| compound | system | method | remark | result |
|---|---|---|---|---|
| water-induced splitting of the Si–N linkage of Si(NHSiH3)(NH2)2-NH2 (a molecular model of silicon nitride) in aqueous media | model with 3 extra explicit waters, reacting associatively in pure water | r²SCAN-D4/SMD//B3LYP-D4 | this method missed its lab check; the change with temperature is unreliable; ωB97M-V's Si-N barriers are far below those from measured etch rates | log10 of the per-bond transition state theory rate in s⁻¹ at 80 °C in pure H2O 1.7; log10 of the per-bond transition state theory rate in s⁻¹ at 160 °C in pure H2O 2.2 |
| β-Si3N4(0001) with 6.0 NH2 and 6.0 NH per nm² | reaction N-H* + AlMe2(OiPr) → N-AlMe(OiPr)* + CH4 (first ligand exchange), 1.50 nm² cell | r²SCAN+rVV10 | - | net Bader charge of the reacting N atom at the saddle point -1.86 e; net Bader charge of the reacting H atom at the saddle point 0.34 e; net Bader charge of the reacting Al atom at the saddle point 2.48 e; net Bader charge of the reacting C atom at the saddle point -0.59 e |
| gas-phase reaction Si(CH3)3(NHSi(CH3)3) + cyclo[NHSiH2NHSiH2] → Si(CH3)3(NHSiH2NHSiH2NHSi(CH3)3) | second reactant: a molecular model of a silazane ring of two Si; surface modeled: silicon nitride | r²SCAN-D4//ωB97X-D3(BJ) | not checked against measurements; a structure keeps a stray imaginary mode | ΔH‡ (298 K, singlet path, vs. separated reactants) 74.1 kJ mol⁻¹ |
| Co at the coincidence interface of Ru(0001) with N-terminated WC-type TaN(0001) | one solute atom per 1.01 nm², matched at 16:13 surface cells, rotated by 13.9°, TaN strained by 2.2% and 2.2% | r²SCAN | this method missed its lab check; an idealized interface, with no sites tried inside the TaN; the fracture surfaces are metastable | Rice-Wang embrittlement energy per solute atom, signed negative for embrittlers and positive for cohesion enhancers, solute ending up on the Ru fracture surface 0.24 eV; W_sep(segregated) − W_sep(clean), solute on the Ru free surface 0.04 J m-2 |